Compound	Symmetry	System	experimental value	Functional	Result
AlGaN2	Pna2_1	-	-	r2SCAN	volume per atom 10.9 Å³ per atom
CrSiF6	P-1	(001) surface	-	r2SCAN+U+rVV10	E_vac − E_VBM 6.24 eV
CaIn3Na3O9Sr2	C2	-	-	r2SCAN	E_compound − E_competing phases 28 meV/atom
B2 MnNi (210) surface	-	-	-	r2SCAN	specific surface energy 2.21 J m-2
Ac3FeAl2O9	P-3m1	element: O	-	r2SCAN, initial state alone	mean initial-state EB(O 1s) 527.06 eV; span of 1s core-level energies over all oxygen sites without final-state effects 0.12 eV
SmTaON2	Pmn21	-	-	r2SCAN	volume per atom 12.7 Å³ per atom
Ba2GaN4V	Cmc2_1	-	-	r2SCAN	formation energy -1.09 eV/atom
Cu2HgSnTe4	Pmn2_1	-	-	r2SCAN+rVV10	modulus of rigidity 20 GPa; Young's modulus of elasticity 54 GPa
LiCuAl	P3m1	-	-	RPA on RPBE's orbitals, for r2SCAN's lowest face	E_surf (RPA) 0.88 J m-2
Bi2OSr3 (110) surface	Cmcm	-	-	r2SCAN+rVV10	work function φ 3.70 eV
Ba4Zr3TiO12	I4mm	-	-	a fit to the RPA's screening (on r2SCAN's bands)	inverse screening length μ 1.41 Å⁻¹
orthorhombic NaO3Ta	Pnma	-	density 7.119 g/cm³ (perovskite type, X-ray cell volume)	r2SCAN	mass per unit volume 7.16 g/cm3; E_compound − E_competing phases -56 meV/atom; cohesion energy 6.39 eV/atom